First-principles data

We ran r2SCAN on Sn2ClF3 [P213] and found that its F_vib(50 K) is 33 meV atom⁻¹, its F_vib(100 K) is 28 meV atom⁻¹, its F_vib(200 K) is 6 meV atom⁻¹, its F_vib(298 K) is -26 meV atom⁻¹, its F_vib(600 K) is -166 meV atom⁻¹ and its F_vib(1000 K) is -411 meV atom⁻¹.
We ran r2SCAN on BaBiRuO6 [P312] and found that its F_vib(50 K) is 60 meV atom⁻¹, its F_vib(100 K) is 57 meV atom⁻¹, its F_vib(200 K) is 45 meV atom⁻¹, its F_vib(298 K) is 25 meV atom⁻¹, its F_vib(600 K) is -74 meV atom⁻¹ and its F_vib(1000 K) is -261 meV atom⁻¹.